Computed values

Task: estimate the r²SCAN+rVV10 result for K2Si [R-3m].
Answer: density 1.58 g/cm³, decomposition energy ΔEd (compound minus competing phases) 143 meV atom⁻¹, crystal binding energy relative to isolated atoms 2.17 eV atom⁻¹ and DOS(EF) 0.39 per eV per atom

Task: estimate the r²SCAN+rVV10 result for MgHgF4 [P21/c].
Answer: density 6.79 g/cm³, decomposition energy ΔEd (compound minus competing phases) 39 meV atom⁻¹ and crystal binding energy relative to isolated atoms 3.73 eV atom⁻¹

Q: What does r2SCAN give for Cs2Pt(IO3)6 [R-3]?
A: The density is 5.43 g/cm³, the decomposition energy ΔEd (compound minus competing phases) is -13 meV atom⁻¹ and the crystal binding energy relative to isolated atoms is 3.02 eV atom⁻¹.

Q: What does r2SCAN give for Ca2Ni3 [Cmce]?
A: The density is 4.80 g/cm³, the decomposition energy ΔEd (compound minus competing phases) is 9 meV atom⁻¹, the crystal binding energy relative to isolated atoms is 3.73 eV atom⁻¹ and the DOS(EF) is 0.49 per eV per atom.

Q: What does r2SCAN give for α-LiAlO2 (non-spin-polarized)?
A: The density is 3.42 g/cm³ and the crystal binding energy relative to isolated atoms is 5.68 eV atom⁻¹.
Measurements on LiAlO2 (α, R-3m) find a density of 3.401 g/cm³.

Task: estimate the r2SCAN result for Sr4Bi3 [I-43d].
Answer: density 6.17 g/cm³, decomposition energy ΔEd (compound minus competing phases) 25 meV atom⁻¹, crystal binding energy relative to isolated atoms 3.09 eV atom⁻¹ and DOS(EF) 0.82 per eV per atom

Task: estimate the r²SCAN+rVV10 result for ReTe2 [P-1].
Answer: density 9.40 g/cm³, decomposition energy ΔEd (compound minus competing phases) 60 meV atom⁻¹ and crystal binding energy relative to isolated atoms 4.44 eV atom⁻¹
In experiments on ReTe2 (orthorhombic, Pbca), the density is 9.712 g/cm³ (calculated from lattice constants).

Q: What does r2SCAN give for CaCu3Co4O12 [Im-3]?
A: The density is 6.21 g/cm³, the decomposition energy ΔEd (compound minus competing phases) is 12 meV atom⁻¹, the crystal binding energy relative to isolated atoms is 4.60 eV atom⁻¹ and the DOS(EF) is 0.48 per eV per atom.

Task: estimate the r²SCAN+rVV10 result for Nb5B6 [Cmmm].
Answer: density 7.43 g/cm³, decomposition energy ΔEd (compound minus competing phases) 0 meV atom⁻¹, crystal binding energy relative to isolated atoms 7.37 eV atom⁻¹ and DOS(EF) 0.26 per eV per atom

Q: What does r2SCAN give for MnRu6Si5 [P-3m1]?
A: The density is 8.87 g/cm³, the decomposition energy ΔEd (compound minus competing phases) is 0 meV atom⁻¹, the crystal binding energy relative to isolated atoms is 6.00 eV atom⁻¹ and the DOS(EF) is 0.22 per eV per atom.

Task: estimate the r²SCAN+rVV10 result for Sc2PTe [R-3m].
Answer: density 4.76 g/cm³, decomposition energy ΔEd (compound minus competing phases) 37 meV atom⁻¹, crystal binding energy relative to isolated atoms 5.22 eV atom⁻¹ and DOS(EF) 0.44 per eV per atom

Task: estimate the r²SCAN+rVV10 result for Sr2(O2)F2 [C2/m].
Answer: density 4.38 g/cm³, decomposition energy ΔEd (compound minus competing phases) 12 meV atom⁻¹ and crystal binding energy relative to isolated atoms 5.11 eV atom⁻¹